When a vacancy of Si in HfSiO4 (space group I41/amd) (charge -2, spin 1, about C2 symmetry, nucleus: Si with 4 O at 1.62 to 1.63 Å, 3.4 Å from the atom with the most spin, mean of 2 alike) is calculated with r2SCAN on HSE06 geometries (remark: this charge is never the stable one), the spin density integrated over the atom's Voronoi cell is 0.000 electrons. We ran r2SCAN+rVV10 on initially bare wurtzite ZnO(10-10), after adsorbing 0.7 HBr per nm² (1.34 nm² cell) and found that its Bader charge state (average net charge) of newly added Br attached to 2 Zn is -0.56 e and its r(Br-Zn), average bond length for added Br atoms bonded to 2 Zn is 2.509 Å. When an isolated Ir atom on suspended defect-free single-layer 2H-WSe2, strained 4% biaxially in tension (in the ground-state configuration) is calculated with r2SCAN+rVV10, the atom-to-midplane distance of the sheet is 0.00 Å, the Bader charge of Ir is -0.21 e, the μ_Ir (Hirshfeld) is 0.07 μ_B, the net spin magnetization is 1 μ_B, the nearest-neighbour Ir–Se distance is 2.42 Å and the nearest-neighbour Ir–W distance is 2.46 Å. When gaseous MoO(NMe2) (name: (dimethylamido)oxomolybdenum) is calculated with ωB97M-V//ωB97X-D3(BJ) (remark: the doublet is spin-contaminated, so the true gap may differ much), the relative electronic energy of the doublet state (quartet = 0) is 0.50 eV. We ran harmonic transition-state theory on RPBE//rev-vdW-DF2 on MoNI3* → MoI3* + N* on the Mo/N-terminated β-Mo2N(001) surface (remark: the barrier may be far too high, as the path may not begin at the reactant's lowest pose; only an estimate, as no saddle converged) and found that its log10 kb (s⁻¹ per site, unit coverages) at 300 °C is 7.3. When H2Se on an otherwise clean Rh(111) surface (coverage 1.01 × 10¹⁴ cm⁻², molecular state) is calculated with rev-vdW-DF2 (remark: the same calculation in r2SCAN+rVV10 missed its lab check; at best metastable, as a reacted form is lower in r2SCAN+rVV10), the adsorption energy, negative when adsorption is favourable is -1.13 eV. We ran r2SCAN+rVV10//rev-vdW-DF2 on SiH3SiH2* dissociation to SiH3* + SiH2* on Si-terminated MoSi2(112) (tetragonal phase) (remark: not checked against measurements) and found that its ΔE of reaction with adsorbates at infinite separation is -0.58 eV. We ran HSE06 ΔSCF on r2SCAN+rVV10 geometries on an N atom (bonded to 3 H, and to Al of the surface) of intact adsorbed NH3 on bare α-Al2O3 (0001) substrate (adsorbate coverage of 0.73 per nm²) (remark: not checked against measurements) and found that its N 1s core-level shift with respect to N bound to 3 H atoms in gaseous NH3 is 1.87 eV. We ran LAK on r2SCAN geometries on an O atom (of a hydroxyl; neighbours Zn at 2.19 Å (which has 4 O), In at 2.20 Å (5 O), In at 2.28 Å (6 O); H at 0.971 Å; 0.97 Å from the defect) at an O vacancy holding two H (charge +2; as one H on metal and a hydroxyl; the missing O was bonded to 1 In and 2 Ga; nearest metals Ga at 1.7 Å, In at 2.2 Å, Ga at 2.5 Å, Zn at 3.0 Å and Ga at 3.5 Å) in reduced-density amorphous InGaZnO4 (ρ = 5.53 g cm⁻³) (remark: such values missed their lab check; a learned potential made the glass) and found that its C_Q(¹⁷O) is -6.29 MHz and its electric field gradient asymmetry parameter is 0.72. When the reaction Ru(tmm)(CO)3 → Ru(tmm)(CO)2* + CO (Ru(tmm)(CO)3 = tricarbonyl(trimethylenemethane)ruthenium) at a full inhibitor layer of 3-hexyne (bound by hexyne + H* → C6H11*; 2.8 per nm²), less one molecule per cell, on Cu2O(100) with 5.6 bridging OH per 100 Å² (model for the native oxide on copper) (A = 1.43 nm², P = 10 Pa) is calculated with transition-state theory on optB88-vdW//r2SCAN+rVV10 (remark: not checked against measurements; with estimated vibrations), the Arrhenius activation energy of the reaction from the adsorbed state at 250 °C is 1.96 eV, the lg(k/s⁻¹) for the reaction starting from the adsorbed state, 250 °C is -7.1, the decadic logarithm of the reverse reaction rate constant, k in s⁻¹, at 250 °C is 8.1, the activation energy from the local Arrhenius slope for gaseous product desorption at 250 °C is 0.45 eV, the base-10 logarithm of the product desorption rate constant in s⁻¹ at 250 °C is 11.4 and the log10 of the reaction probability at 250 °C is -16.0. We ran r2SCAN+rVV10 on the reaction O-H* + HfCpCl3 → O-HfCl3* + CpH (HfCpCl3 = trichloro(cyclopentadienyl)hafnium) at a full inhibitor layer of bis(dimethylamino)dimethylsilane (bound by SiMe2(NMe2)2 + H* → SiC4H12N* + C2H7N; 2.1 per nm²) on amorphous SiO2 film surface with an areal OH density of 4.1/nm² (1.45 nm² of surface per supercell) (remark: not checked against measurements; one patch of a glass that a learned potential made; the slab has a lower form) and found that its reaction energy with the products still adsorbed, referenced to the separated reactants is 0.21 eV. When the gas-phase reaction SiBrI3 → SiBrI + I2 is calculated with PBE0-D3(BJ) (remark: not checked against measurements), the molar enthalpy of reaction at 298 K is 286.0 kJ/mol and the ΔS_reaction (T = 298 K, P = 1 bar) is 172 J/(mol K). When a Zn atom (bonded to 5 O; 3.81 Å from the defect) at an O vacancy holding two H (charge 0; as two H on metals; the missing O was bonded to 1 Ga and 2 Zn; nearest metals Zn at 1.8 Å, Zn at 1.9 Å, Ga at 2.4 Å, Zn at 3.3 Å and Ga at 3.3 Å) in a-In–Ga–Zn–O with cation ratio In:Ga:Zn = 1:1:4 is calculated with LAK on r2SCAN geometries (remark: such values missed their lab check; a learned potential made the glass; the sign means little, as η is near 1), the QCC C_Q for Zn-67 is -16.4 MHz. When the reaction CH3* + H* → CH4(g) (recombinative desorption) at an atom of a step's edge and a top atom bonded to it (Si-CH3 and C-H) on otherwise H-covered 4H-SiC(000-1) with bilayer steps (2.62 nm² cell) is calculated with r2SCAN+rVV10 (remark: not checked against measurements), the ΔE_rxn (separated products) is 2.57 eV, the reaction energy, final state = products on the surface before desorption is 2.39 eV and the energy needed to release the adsorbed product into the gas phase is 0.18 eV. We ran PBE0-D3(BJ)//ωB97X-D3(BJ) on the gas-phase ion-pair formation e⁻ + O2CH → HCO⁺ + O⁻ + e⁻ (parent molecule: the neutral radical of the formato ligand) (remark: not checked against measurements) and found that its thermodynamic energy threshold E_thr at 0 K is 11.43 eV. We ran r2SCAN+rVV10 on monoclinic (P21/c) ZrO2 with Co on 6.25% of the cation sites and compensating vacancies on 3.12% of the O sites (stress-free, one quasi-random Zr30Co2O62 cell) and found that its εr^S (static, mean) is 19.2, its smallest principal value of εr^S (static) is 16.0, its median principal value of the static relative permittivity tensor, constant strain is 20.2 and its maximum principal value of the clamped static dielectric tensor (constant strain) is 21.2. We ran BEEF-vdW on rescaled rev-vdW-DF2 geometries on Ru substituting for one Si atom in the top layer of the Co/Si-terminated CoSi(100) surface (remark: the same calculation in rev-vdW-DF2 missed its lab check on pure metals) and found that its segregation energy relative to the equivalent site 4.4 Å below the surface (negative if this site is favored) is -0.59 eV. We ran PBEsol ΔSCF on HSE06 geometries on an O atom (bonded to 3 Al at 1.77 to 2.00 Å; 2.2 Å from the defect's centre; 5.4 Å into the amorphous Al2O3 from the interface) at an O vacancy (charge +2; 5.1 Å into the amorphous Al2O3 from the interface) in a stack of all-amorphous Al2O3-on-InGaZnO4 stack (remark: atoms' shifts narrowly missed their lab check; one small model of the interface; includes a wider rearrangement of the stack) and found that its change in the same atom's O 1s binding energy on introducing the defect is 0.95 eV, its O 1s ΔBE, initial-state part (with defect minus without, same atom) is 1.14 eV and its final-state (screening) contribution to the O 1s binding energy shift relative to the same atom in the defect-free structure is -0.19 eV. We ran DD-PBE0 on HSE06 geometries on Al substituting for Sn in tetragonal rutile tin(IV) oxide (charge 0, spin 1/2, about C2v symmetry, nucleus: Sn with 6 O at 2.07 to 2.10 Å, 3.67 Å from the atom with the most spin, mean of 2 alike) (remark: the isotropic part lacks core polarization) and found that its ¹¹⁹Sn isotropic hyperfine parameter is 22.1 MHz and its anisotropic part (A∥ − a)/2 of the ¹¹⁹Sn hyperfine interaction is -0.43 MHz. We ran HSE06 (relaxed in HSE06) on V_O defect in amorphous In-Ga-Zn oxide, In/Ga/Zn = 3/1/1 (S3 (168-atom structural model)) (remark: a learned potential made the glass; not checked against measurements; the highest saddle's energy is only estimated) and found that its effective long-range hopping barrier with the deepest site as energy zero, charge +2 is 1.48 eV. When the reaction [C2H3O2]* + Hf(OiPr)4 → OiPr* + [C2H3O2]Hf(OiPr)3 (Hf(OiPr)4 = tetraisopropoxohafnium) at a full inhibitor layer of acetic acid (bound by AcOH + NH2* → C2H3O2* + NH3; 4.3 per nm²), less one molecule per cell, on a-Si3N4 with 4.3 NH2/nm² and 4.3 NH/nm² (A = 1.16 nm², P = 10 Pa) is calculated with transition-state theory on optB88-vdW//r2SCAN+rVV10 (remark: not checked against measurements; crowded by its periodic images; from a constrained structure, not a true saddle; its edge-sharing tetrahedra may be unusually reactive; one patch of a glass that a learned potential made; the slab has a lower form; with estimated vibrations), the log10 of the net rate per site in s⁻¹ at 150 °C, ignoring competing reactions is -11.1, the log10 of the net rate per site in s⁻¹ at 250 °C, ignoring competing reactions is -9.8 and the log10 of the net rate per site in s⁻¹ at 350 °C, ignoring competing reactions is -9.3. We ran DFT-r2SCAN on an O atom (bonded to 3 In and 1 Zn; 3.06 Å from the defect) at an O vacancy (charge +2; the missing O was bonded to 2 In and 2 Ga; nearest metals In at 2.2 Å, In at 2.5 Å, Ga at 2.5 Å, Ga at 2.6 Å and In at 3.0 Å) in a-In–Ga–Zn–O with cation ratio In:Ga:Zn = 2:1:1 (remark: not checked against measurements; a learned potential made the glass; includes a lasting rearrangement of the glass; without the cell's charged background, about 0.2 eV higher per unit of positive charge; with the core hole its sign may differ) and found that its ΔEB(O 1s, initial state) with respect to the pristine-film O average is 0.15 eV and its O 1s BE shift (initial state only, same atom, defective minus pristine) is 0.10 eV. When gaseous tBuOH⁺ (doublet, cation of: tert-butanol) is calculated with ωB97X-D3(BJ), the C-H bond length (min.) is 1.095 Å, the longest C–H bond distance is 1.104 Å, the r_min(C–C bond) is 1.513 Å, the greatest internuclear distance between two C atoms bonded to each other is 1.803 Å, the distance between bonded carbon and oxygen atoms is 1.344 Å and the distance between bonded oxygen and hydrogen atoms is 0.977 Å. We ran RPBE//rev-vdW-DF2 on (CH3)3CNH2* dissociation to (CH3)3CNH* + H* at the (111) surface of molybdenum and found that its transition-state energy relative to the adsorbed reactant is 1.11 eV and its TS energy vs. gas-phase reactant is 0.52 eV. We ran HSE06 ΔSCF on a Ga atom (bonded to 4 As at 2.45 Å; 9.2 Å into the GaAs from the interface) in a stack of pseudomorphic In0.5Ga0.5P on GaAs(001) (remark: atoms' shifts narrowly missed their lab check; one small model of the interface; the alloy is an ordered stand-in) and found that its Ga 2p CLS vs. mean BE inside GaAs is -0.01 eV. We ran DFT-r2SCAN on a Ge dangling bond (backed by two Ge and one O) with added OH near the interface of SiO2 on Ge(001) (in the germanium, 0.6 Å away from interface 1) (remark: one site in one model; the site was built around H, so may be tight; a lower structure may be missing; not checked against measurements) and found that its dissociation energy into the defect plus a free OH radical (positive if bound), charge 0 conserved is 4.00 eV, its binding energy (positive if bound) relative to a free OH radical (Fermi level at the VBM of Ge) is 3.81 eV, its binding energy (positive if bound) relative to a free OH radical (Fermi level at mid-gap of Ge) is 3.68 eV and its binding energy (positive if bound) relative to a free OH radical (Fermi level at the CBM of Ge) is 3.55 eV. When Hf0.5Zr0.5O2 in the tetragonal P42/nmc phase with 6.25% aluminum and 3.12% tungsten substitution on the cation sublattice (stress-free, Zr15Hf14Al2WO64 SQS supercell, one configuration) is calculated with DFT-r2SCAN (remark: not checked against measurements; the tetragonal cell is distorted, and is tetragonal only on average; the cell is held, and may deform if free), the average high-frequency dielectric constant ε∞ is 4.81. When an ordered monolayer of the carboxylic acid C9H18O2 (R-COOH → RCOO* + ½ H2, R = octyl) on bare Cu(111) substrate (molecular coverage 4.55 nm⁻², 1 per periodic cell) is calculated with r2SCAN+rVV10 on rev-vdW-DF2 geometries (remark: this kind of calculation missed its lab check; such changes were mostly too negative), the work-function modification Δϕ due to the coating is -1.11 eV. We ran HSE06 on r2SCAN geometries on one impact of a neutral 50 eV Ar atom on Si(100)-(2×1):Cl with one Cl per dimer Si atom (incident at 75° from the normal, on a line that passes 1.52 Å from Cl 1.9 Å above the top and 0.90 Å from Cl 1.9 Å above the top, slab at 0 K, at the moment of the greatest force on the projectile) (remark: not checked against measurements; one trajectory, not a mean) and found that its potential energy V (zero for the slab at rest with the projectile far away) is 5.98 eV. We ran r2SCAN+rVV10 on HNMe2 adsorbed on GaN(0001), with OH on three in four of the top Ga atoms and H2O on the rest (coverage 0.95 × 10¹⁴ cm⁻², molecular state) (remark: the slab has an unscreened polarization field; the surface is metastable, as it has a lower form; at best metastable, as a reacted form is lower in r2SCAN+rVV10) and found that its E_def,surf is 0.16 eV, its energy cost of distorting the adsorbate from its free geometry to its adsorbed geometry is 0.01 eV, its interaction energy (E_int) of the distorted fragments, adsorbate and surface is -0.90 eV and its nonlocal dispersion contribution to the adsorption energy is -0.23 eV. When Ru2B3 (space group P63/mmc) (r2SCAN structure) is calculated with PBEsol + Boltzmann transport with a constant mean free path (remark: the same calculation in r2SCAN missed its lab check; a component's sign depends on the scattering that is assumed), the ordinary Hall coefficient for B ∥ a and ωcτ ≪ 1 at 295 K (RH < 0 for electrons) is 3.91 ×10⁻¹⁰ m³/C, the ordinary Hall coefficient R0 in the low-field limit (T = 295 K, H ∥ c, negative for electrons) is -1.16 ×10⁻¹⁰ m³/C and the direction-averaged ordinary low-field Hall coefficient RH at 295 K (negative for electrons) is 2.22 ×10⁻¹⁰ m³/C. When Cl_O in amorphous In-Zn oxide (In:Zn = 1:3) (former O site (originally 3 × Zn at 1.98/2.03/2.04 Å, 1 × In at 2.06 Å), EF at CB edge, vs. 1/2 Cl2 and 1/2 O2) is calculated with DFT-HSE06 (remark: a learned potential made the glass; not checked against measurements; one site in one model), the defect formation energy, q = +1 is 1.64 eV.